Calculated properties

* reaction Si2H6* → 2 SiH3* on Si-terminated PtSi(011) (axes b < a < c) precovered with 3.8 CH3 per nm², slab cell with a surface area of 1.58 nm²: RPBE//rev-vdW-DF2 reverse activation barrier from the separately adsorbed products 2.18 eV, energy of the transition state relative to the gas-phase reactant 1.16 eV, energy of the transition state less that on the clean surface, both relative to the gas 0.21 eV
* rhombohedral Bi2Se3 (R-3m), Pd interstitial: r2SCAN+rVV10 Bader charge of the Pd atom (defect charge +1) 0.22 e, Bader charge of the Pd atom (defect charge 0) -0.09 e
* As dangling bond with one As, one Ga and one In back-bond near the Al2O3/As-terminated In0.5Ga0.5As(001) interface, 1.3 Å into the In0.5Ga0.5As from interface 1, the upper As-terminated (001) face of In0.5Ga0.5As against Al2O3, total charge 0, reaction: among the atoms of As• + HCl, a step that breaks Al-O and Cl-H and forms As-H, Al-Cl, O-Al, O-Al, Al-O and Al-Cl: r2SCAN+rVV10 (remark: one path at one site in one model; a more direct path may be much lower; may include a change elsewhere in the stack; not checked against measurements) reverse barrier 2.11 eV
* Al7BN8 (Cm), Nb substituting for Al, ordered alloy, 4b site with 4 N nearest neighbors at an average distance of 1.90 Å, chemical potentials set to those of the pure elements: hybrid DFT (HSE06) (remark: a hybrid suits this metal reservoir poorly; not checked against measurements) formation energy with Fermi level at valence band top (charge -2) 12.15 eV
* amorphous La2Hf2O7, reaction La-O + NH3 → La-NH2 + H-O of one molecule with one La-O bond, at one 2.41 Å bond picked for a low transition state and for a low product, with the attacked La bonded to 6 O, and the leaving O to 1 Hf and 2 La at angles of 86° and 117° to the bond: r2SCAN on r2SCAN+rVV10 geometries (remark: the same calculation in r2SCAN+rVV10 missed its lab check on reaction energies; a learned potential made the glass; other bonds change too; the search is unsure in glasses with a metal; the energy may include a settling of the glass) reaction energy (from the free gas and the empty glass, negative if favourable) 0.13 eV
* the gas-phase ligand exchange InHCl2 + AlH3 → InH2Cl + AlH2Cl: ωB97X-D3(BJ) reaction entropy at 298 K and 1 bar 9.8 J/(mol K), zero-point contribution to the reaction enthalpy 2.0 kJ/mol
* periodic bulk crystal of CuCl (F-43m), etch reaction CuCl(s) + NMe3(g) → CuCl(NMe3)(g): r2SCAN+rVV10 overall reaction energy per atom removed 0.50 eV
* amorphous In-Zn oxide (In:Zn = 1:2), O atom (bonded to 3 In and 1 Zn; 2.76 Å from the defect) at interstitial H (charge +1; as a hydroxyl; nearest metals Zn at 2.2 Å, Zn at 2.5 Å, In at 2.6 Å, In at 2.6 Å and In at 2.8 Å): HSE06 on r2SCAN geometries (remark: such values missed their lab check; a learned potential made the glass) quadrupole coupling C_Q of ¹⁷O 1.09 MHz